Simulation summary

At the DFT-PBEsol level, Ga₅In₂N₆Sb (R3m) shows a formation energy of -0.22 eV atom⁻¹.
At the DFT (LDA) level, CaLu2O4 (Cmcm) (remark: doubtful: it includes the strain energy of another functional's geometry) shows a formation energy of -3.74 eV atom⁻¹.
At the DFT-HSE06 level, AlLu₂Si₂ (Immm) shows a formation energy of -0.74 eV atom⁻¹.
At the r2SCAN-L level, Nb₂Si₂TiZr (P4mm) shows a formation energy of -0.61 eV atom⁻¹.
According to rev-vdW-DF2, Ba₂FN₂ (C2/c) (remark: doubtful: it includes the strain energy of another functional's geometry) has a formation energy of -1.66 eV atom⁻¹.
At the DFT-PBEsol level, Ba2CrSbSO5 (I4mm) shows a formation energy of -1.91 eV atom⁻¹.
According to SCAN+rVV10, InGa3Te3S (P3m1) has a formation energy of -0.42 eV atom⁻¹.
At the r2SCAN+SOC level, I₆SnTlY (P312) shows a formation energy of -1.20 eV atom⁻¹.